Mn3CrS6 (space group R-3, No. 148); DFT (PBEsol); DOS within ~0.2 eV of E_F 0.510 states/eV per atom; spin polarisation in the vicinity of the Fermi level 3.17 %; max. atomic spin moment m_s 2.329 Bohr magnetons